Computed values

At the r2SCAN, for the best-conducting or the mean polarisation level, CaMgAl (Cmcm) shows an energy of the lowest-lying plasmon mode for the most conducting or the mean polarization of 11.52 eV.